First-principles data

We ran HSE06 on r2SCAN geometries on an O atom (bonded to 2 In, 1 Ga and 1 Zn; 3.99 Å from the defect) at interstitial H (charge -1; as H on metal; nearest metals Ga at 1.8 Å, In at 2.0 Å, Ga at 2.8 Å, Ga at 3.0 Å and Ga at 3.2 Å) in amorphous InGaZnO_x (In/Ga/Zn molar ratio 2/3/1) (remark: such values missed their lab check; a learned potential made the glass; usually not the lowest form at this charge) and found that its quadrupole coupling C_Q of ¹⁷O is -3.51 MHz.
We ran r2SCAN on an O atom (bonded to 3 Ga; 3.65 Å from the defect) at interstitial H (charge +1; as a hydroxyl; nearest metals Zn at 2.6 Å, In at 2.6 Å, In at 2.7 Å, Ga at 3.3 Å and Ga at 3.6 Å) in low-density amorphous InGaZnO<sub>4</sub> (4.75 g/cm³) (remark: not checked against measurements; a learned potential made the glass; includes a lasting rearrangement of the glass; without the cell's charged background, about 0.2 eV higher per unit of positive charge; with the core hole its sign may differ) and found that its initial-state O 1s binding-energy shift (relative to its element's mean in the defect-free film) is 0.79 eV and its initial-state O 1s binding-energy shift (relative to the same atom without the defect) is -0.07 eV.
When the reaction [C2H5O]* + Ru(EtCp)2 → EtCp* + [C2H5O]Ru(EtCp) (Ru(EtCp)2 = bis(ethylcyclopentadienyl)ruthenium) at a full inhibitor layer of ethanol (bound by EtOH → C2H5O* + ½ H2; 5.7 per nm²), less one molecule per cell, on Ru (0001), bare (1.57 nm² slab cell, gas phase at 10 Pa) is calculated with transition-state theory on r2SCAN+rVV10 (remark: not checked against measurements; from a constrained structure, not a true saddle; the separated products may be too high; with estimated vibrations), the log10 of the net rate per site in s⁻¹, ignoring competing reactions (150 °C) is -26.2, the log10 of the net rate per site in s⁻¹, ignoring competing reactions (250 °C) is -21.5 and the log10 of the net rate per site in s⁻¹, ignoring competing reactions (350 °C) is -18.3.
We ran rev-vdW-DF2 with HSE06 band edges on F on O's site in MgO (Fm-3m) (with the pure elements as reservoirs) (remark: not checked against measurements) and found that its formation energy with Fermi level in mid gap is -0.09 eV and its most stable charge with Fermi level in mid gap is 1 e.
When antisite N on the B sublattice (N<sub>B</sub>) in zinc-blende boron nitride (most favourable atomic arrangement for each defect charge) is calculated with HSE06 (remark: not checked against measurements), the relaxation volume (charge +2, Fermi level at the valence band top) is -0.1 Å³, the relaxation volume (charge +2, Fermi level at the conduction band bottom) is 0.9 Å³, the slope of the formation energy with tensile biaxial strain in the (001) plane (charge +2, Fermi level at the valence band top) is 5 meV/% and the slope of the formation energy with tensile strain under uniaxial stress along [110] (charge +2, Fermi level at the valence band top) is 2 meV/%.
We ran RPBE//rev-vdW-DF2 on Mo(N(CH3)2)4 adsorbed on Mo(321) (remark: the same calculation in rev-vdW-DF2 missed its lab check; some starts fell apart, so it may be short-lived) and found that its adsorption energy (negative if bound) is -0.95 eV and its formation energy (against Mo(s), CH4(g), NH3(g) and H2(g)) is 9.99 eV.
We ran r2SCAN+rVV10 on rescaled rev-vdW-DF2 geometries on outward diffusion of O at the Rh(111) surface (1.8 O atoms/nm², from its most stable site 2.15 to 4.3 Å deep to that up to 2.15 Å deep) (remark: the slab may have a lower magnetic state) and found that its overall barrier (without zero-point energy) is 1.94 eV.
When the unimolecular decomposition of MoClBr<sub>3</sub>(g) to MoBr<sub>3</sub>(g) and Cl(g) is calculated with B2GP-PLYP-D3(BJ)//ωB97X-D3(BJ) (remark: not checked against measurements), the bond dissociation energy at 0 K is 3.59 eV.
When the gas-phase dissociation W(vinyl)Cl5 → WCl5 + C2H3 is calculated with ωB97M-V//ωB97X-D3(BJ) (remark: not checked against measurements), the bond dissociation energy at 0 K is 1.23 eV.
When an O atom (bonded to 2 Ga and 1 Zn; 3.49 Å from the defect) at an O vacancy holding one H (charge -1; as H on metal; the missing O was bonded to 2 Ga and 1 Zn; nearest metals Ga at 1.4 Å, Zn at 1.5 Å, Ga at 2.1 Å, Zn at 3.1 Å and Ga at 3.3 Å) in non-crystalline Ga-Zn oxide of metal composition Ga:Zn = 2:1 is calculated with HSE06 on r2SCAN geometries (remark: such values missed their lab check; a learned potential made the glass; metals trap two of the electrons, and in HSE06 such forms are almost never as stable as charge +1), the quadrupole coupling C_Q of ¹⁷O is 5.78 MHz.
When the reaction Ti* + 4 F* + Hhfac(g) → Ti vacancy + TiF3(hfac)(g) + HF(g) at a top Ti atom (originally bonded to 4 O and 2 F) on fluorinated anatase TiO<sub>2</sub>(101) (10.3 F nm⁻²) (in-plane supercell area: 1.16 nm2) is calculated with ωB97M-V//r2SCAN+rVV10 (remark: r2SCAN+rVV10 missed its lab check on which materials etch), the overall reaction energy per atom removed is 3.72 eV.
We ran ωB97M-V//ωB97X-D3(BJ) on the gas-phase dissociative electron attachment e⁻ + HfCl3(OEt) → HfCl2(OEt)⁻ + Cl (remark: not checked against measurements) and found that its thermochemical threshold energy at 0 K is 4.37 eV.
When one impact of a neutral 25 eV He atom on clean (100)-oriented tungsten surface (incident along the normal, on a line that passes 1.87 Å from W at the top and 0.60 Å from W 1.5 Å below the top, slab at 0 K) is calculated with r2SCAN molecular dynamics (remark: one trajectory, not a mean), the kinetic energy of the atoms that stay (at the run's end, after 96 fs) is 0.88 eV, the gain in potential energy (at the run's end, after 96 fs) is 1.03 eV and the energy carried off by the damping that stands for the surrounding solid (at the run's end, after 96 fs) is 0.07 eV.
We ran ωB97M-V/SMD//B3LYP-D4 on the aqueous cleavage of the Si-O bond of SiF3-OSiH3 (a cluster model of SiO2) by water (3 further explicit waters, in pure water, associative path) (remark: this method missed its lab check) and found that its electronic energy of the reactant complex relative to the separated reactants is -24.7 kJ/mol, its electronic energy of the first transition state relative to the separated reactants (Si-O forms) is -22.3 kJ/mol, its electronic energy of the first intermediate relative to the separated reactants (adduct) is -39.5 kJ/mol, its electronic energy of the second transition state relative to the separated reactants (H transfer) is -35.7 kJ/mol, its electronic energy of the second intermediate relative to the separated reactants (adduct) is -46.3 kJ/mol and its electronic energy of the third transition state relative to the separated reactants (Si-O breaks and H transfer) is -12.1 kJ/mol.
We ran HSE06 on interstitial W in 4H-SiC (P63mc) (4H polytype, charge +3, spin 1/2, about Cs symmetry, nucleus: Si with 3 C at 1.75 to 1.91 Å and 1 W at 2.25 Å, 2.25 Å from the atom with the most spin) and found that its net spin on the atom (in its Voronoi cell) is -0.005 electrons, its net s spin on the atom (in its PAW sphere) is -0.001 electrons and its net p spin on the atom (in its PAW sphere) is -0.005 electrons.
We ran HSE06 (relaxed in HSE06) on O interstitial in amorphous In-Ga-Zn-O (In:Ga:Zn = 2:1:1) (at a site where it rests at charge 0 as a peroxide ion, with O bonded to In at 2.19 Å, In at 2.19 Å, and O bonded to Zn at 1.94 Å, Zn at 2.04 Å) (remark: a learned potential made the glass; not checked against measurements, and a related check on crystals missed; the RPA puts such levels lower in energy; one site in one model) and found that its transition level below conduction band (0/-2) is 0.96 eV.